{"compound": "a-InGaZnO4 cooled at a rate of 270 × 10¹² K/s", "system": "In atom (bonded to 6 O; 2.25 Å from the defect) at an O vacancy (charge 0; the missing O was bonded to 1 In, 1 Ga and 2 Zn; nearest metals Ga at 1.5 Å, Zn at 1.8 Å, In at 2.3 Å, Zn at 2.6 Å and Ga at 3.4 Å)", "method": "r²SCAN", "remark": "not checked against measurements; a learned potential made the glass; the structure isn't a minimum in HSE06; includes a lasting rearrangement of the glass; with the core hole its sign may differ", "initial-state indium 1s core-electron binding energy minus its mean value in the film without defects [eV]": 0.15, "initial-state indium 1s core-electron binding energy minus that of the same atom without the defect [eV]": 0.21}